Calculations on the reaction [C5H7O2]* + MoOF4 → F* + [C5H7O2]MoOF3 at a full inhibitor layer of acetylacetone (enol) (bound by Hacac + NH2* → C5H7O2* + NH3; 3.4 per nm²) on amorphous Si3N4 surface with 4.3 NH2 nm⁻² and 4.3 NH nm⁻² (1.16 nm² supercell, gas pressure 10 Pa) with transition-state theory on rev-vdW-DF2//r²SCAN+rVV10 (remark: not checked against measurements; its edge-sharing tetrahedra may be unusually reactive; one patch of a glass that a learned potential made; the slab has a lower form; with estimated vibrations) yield a log10[k(400 °C)/s⁻¹] for the adsorbed precursor state reacting of -11.3.
Calculations on the reaction O-[C3H9Si]* + Hf(OiPr)4 → O-Hf(OiPr)3* + [C3H9Si]OiPr (Hf(OiPr)4 = tetraisopropoxohafnium) at a full inhibitor layer of (dimethylamino)trimethylsilane (bound by SiMe3(NMe2) + H* → SiC3H9* + C2H7N; 2.8 per nm²) on a-SiO2 with a surface OH coverage of 4.1 per nm² (1.45 nm² supercell, gas pressure 10 Pa) with transition-state theory on ωB97M-V//r²SCAN+rVV10 (remark: not checked against measurements; an unconfirmed saddle; one patch of a glass that a learned potential made; the slab has a lower form; with estimated vibrations) yield a log10[k(250 °C)/s⁻¹] for the adsorbed precursor state reacting of -8.0.
Calculations on the reaction [CH3S]* + Hf(NMe2)4 → NMe2* + [CH3S]Hf(NMe2)3 (Hf(NMe2)4 = tetrakis(dimethylamido)hafnium) at a full inhibitor layer of methanethiol (bound by MeSH + OH* → CH3S* + H2O; 3.3 per nm²), less one molecule per cell, on a-HfO2 with a surface OH coverage of 6.7 per nm² (1.19 nm² supercell, gas pressure 10 Pa) with transition-state theory on rev-vdW-DF2//r²SCAN+rVV10 (remark: not checked against measurements; from a constrained structure, not a true saddle; one patch of a glass that a learned potential made; the products lie above the transition state; with estimated vibrations) yield a log10[k(250 °C)/s⁻¹] for the adsorbed precursor state reacting of 6.6.
Calculations on the reaction Hf(NMe2)4 → Hf(NMe2)3* + NMe2* (Hf(NMe2)4 = tetrakis(dimethylamido)hafnium) at a full inhibitor layer of ethanethiol (bound by EtSH → C2H5S* + ½ H2; 6.3 per nm²), less one molecule per cell, on clean Ru(0001) (1.57 nm² supercell, gas pressure 10 Pa) with transition-state theory on optB88-vdW//r²SCAN+rVV10 (remark: not checked against measurements; a structure isn't fully relaxed; from a constrained structure, not a true saddle; the inhibitors move aside, over an unknown barrier; with estimated vibrations) yield a log10[k(250 °C)/s⁻¹] for the adsorbed precursor state reacting of -23.2.